First-principles data

We ran r2SCAN meta-GGA on Ba3SrAu4Sn4 (C2/m) (remark: doubtful: it includes the strain energy of another functional's geometry) and found that its BaAuSn–SrAuSn mixing energy (P63/mmc endmembers as reference) is 4.590 meV per atom.